Simulation summary

hybrid DFT (HSE06) predicts that ordered Cd0.25Mg0.75O [R-3m] (remark: doubtful: it includes the strain energy of another functional's geometry) has an energy of formation of -2.35 eV per atom. DFT (r2SCAN) gives Pd3MnFe4 [P4/mmm] an energy of formation of -0.07 eV per atom. SevenNet-l3i5 (machine-learned potential) predicts that Mo2WSe6 [P-6m2] (remark: doubtful: it includes the strain energy of another functional's geometry) has an energy of formation of -0.64 eV per atom. hybrid DFT (HSE06) predicts that VTlBa2O6 [R-3] (remark: doubtful) has an energy of formation of -2.19 eV per atom. DFT (r2SCAN) gives Sr2PtZn [R3m] an energy of formation of -0.65 eV per atom. SevenNet-0 (machine-learned potential) gives BiCu2LaO2Te2 [Cm] an energy of formation of -1.26 eV per atom. DFT (r2SCAN) predicts that ZnPbS2O8 [P-3] has an energy of formation of -1.61 eV per atom. DFT-PBEsol gives Ni8VTa [Pmmm] an energy of formation of -0.12 eV per atom.